With PET-OMat-S (machine-learned potential), we obtain for neutral V_{S} (site 2 of 5) in Cd4Zn2S5Te in P3m1, trigonal (relative to the pure elements, supercell of 36 atoms) an E_form of 2.7 eV.
With DFT (r2SCAN), we obtain for neutral Sc_{i} in LaY2ScP4 in P2/m, monoclinic (relative to the pure elements, supercell of 32 atoms) an E_form of 1.7 eV.
Calculations on neutral V_{Te} (site 3 of 5) in a sheet of ordered BiSbS0.5Te2.5 (relative to the pure elements, supercell of 20 atoms) with DFT (PBEsol) yield an E_form of 1.1 eV.
Calculations on a neutral Hg vacancy in KNaHg2Br6 in R-3 (40-atom cell, from the pure elements) with DFT (PBEsol) yield an E_form of 3.1 eV.
With r²SCAN+D3(BJ)-ATM, we obtain for neutral V_{Rb} in RbGaPH in P3m1, trigonal (relative to the pure elements, supercell of 36 atoms) an E_form of 2.5 eV.
With hybrid DFT (HSE06), we obtain for a neutral Pb-on-Mg antisite in Cs2MgPb in Cmcm (32-atom cell, from the pure elements) an E_form of 0.3 eV.
Calculations on neutral V_{Fe} in Na2NiFeF7 in Imma, orthorhombic (relative to the pure elements, supercell of 44 atoms) with hybrid DFT (HSE06) (remark: not the ground state; doubtful: it includes the strain energy of another functional's geometry) yield an E_form of 11.9 eV.
With revTPSS, we obtain for neutral V_{H} (site 2 of 2) in Mg2CoH5 in P4/nmm, tetragonal (relative to the pure elements, supercell of 32 atoms) (remark: doubtful: it includes the strain energy of another functional's geometry) an E_form of 1.1 eV.
With r²SCAN-L, we obtain for neutral V_{Pd} (14-fold site) in YPd8Cu4 in C2/m, monoclinic (relative to the pure elements, supercell of 26 atoms) (remark: doubtful: it includes the strain energy of another functional's geometry) an E_form of 1.3 eV.
With MS-B86bl, we obtain for neutral V_{In} (site 1 of 4) in BaMg4In8 in C2/m, monoclinic (relative to the pure elements, supercell of 26 atoms) (remark: doubtful: it includes the strain energy of another functional's geometry) an E_form of 0.9 eV.
Calculations on neutral C_{i} in BaSbAs2 in C2/m, monoclinic (relative to the pure elements, supercell of 32 atoms) with hybrid DFT (HSE06) (remark: doubtful: it includes the strain energy of another functional's geometry) yield an E_form of 3.3 eV.
With hybrid DFT (HSE06), we obtain for neutral V_{Si} (site 1 of 3) in Ge4Si3 in I-4m2, tetragonal (supercell size: 70 atoms, chemical potential limit: Si-rich) (remark: doubtful: it includes the strain energy of another functional's geometry) an E_form of 3.9 eV.